Formula  System  Functional  Remark  Result
clean (110) surface of molybdenum  reaction MoF6 → MoF4* + F* + F* at a full inhibitor layer of pyridine (bound by pyridine → C5H4N* + ½ H2; 4.6 per nm²), less one molecule per cell,, 1.54 nm² cell, gas at 10 Pa  transition-state theory on rev-vdW-DF2//r2SCAN+rVV10  not checked against measurements; an unconfirmed saddle; the inhibitors move aside, over an unknown barrier; the product can fall back, so it assumes a further step that takes 1 s; with estimated vibrations  log10 of the site-normalised net rate (s⁻¹) at 250 °C, parallel reactions not considered 4.2; log10 of the site-normalised net rate (s⁻¹) at 400 °C, parallel reactions not considered 4.1; log10 of the site-normalised net rate (s⁻¹) at 550 °C, parallel reactions not considered 4.0
a-SiO2 with an OH site density of 4.1 sites/nm²  reaction O-H* + TiI4 → O-TiI3* + HI at a full inhibitor layer of (dimethylamino)trimethylsilane (bound by SiMe3(NMe2) + H* → SiC3H9* + C2H7N; 2.8 per nm²), 1.45 nm² cell, gas at 10 Pa  transition-state theory on ωB97M-V//r2SCAN+rVV10  not checked against measurements; one patch of a glass that a learned potential made; the slab has a lower form; with estimated vibrations  log10 of the site-normalised net rate (s⁻¹) at 250 °C, parallel reactions not considered -18.5; log10 of the site-normalised net rate (s⁻¹) at 400 °C, parallel reactions not considered -14.8; log10 of the site-normalised net rate (s⁻¹) at 550 °C, parallel reactions not considered -12.5
disordered RuO2 layer on Ru(0001), with 3.8 OH per nm² (a model of ruthenium's native oxide)  reaction Hf(NMe2)4 → C8H23HfN4* + H* (by C-H scission; Hf(NMe2)4 = tetrakis(dimethylamido)hafnium) at a full inhibitor layer of butanethiol (bound by BuSH + OH* → C4H9S* + H2O; 3.8 per nm²), less one molecule per cell,, 1.57 nm² cell, gas at 10 Pa  transition-state theory on optB88-vdW//r2SCAN+rVV10  not checked against measurements; an unconfirmed saddle; its electronic state is in doubt; one patch of a glass that a learned potential made; the product can fall back, so it assumes a further step that takes 1 s; the reference layer relaxed to a lower form; with estimated vibrations  log10 of the site-normalised net rate (s⁻¹) at 150 °C, parallel reactions not considered -13.7; log10 of the site-normalised net rate (s⁻¹) at 250 °C, parallel reactions not considered -13.9; log10 of the site-normalised net rate (s⁻¹) at 350 °C, parallel reactions not considered -14.6
a-HfO2 with an OH site density of 6.7 sites/nm²  reaction O-[C5H10F3Si]* + Hf(NMe2)4 → O-Hf(NMe2)3* + [C5H10F3Si]NMe2 (Hf(NMe2)4 = tetrakis(dimethylamido)hafnium) at a full inhibitor layer of (dimethylamino)dimethyl(3,3,3-trifluoropropyl)silane (bound by SiMe2(C2H4CF3)(NMe2) + H* → SiC5H10F3* + C2H7N; 1.7 per nm²), 1.19 nm² cell, gas at 10 Pa  transition-state theory on ωB97M-V//r2SCAN+rVV10  not checked against measurements; an unconfirmed saddle; one patch of a glass that a learned potential made; other bonds change too; with estimated vibrations  log10 of the site-normalised net rate (s⁻¹) at 150 °C, parallel reactions not considered -15.3; log10 of the site-normalised net rate (s⁻¹) at 250 °C, parallel reactions not considered -14.0; log10 of the site-normalised net rate (s⁻¹) at 350 °C, parallel reactions not considered -13.1